Calculations on CaNbO3 [R3c, No. 161] with MS-PBEl (remark: doubtful: it includes the strain energy of another functional's geometry) yield a formation energy from the elements of -2.74 eV per atom.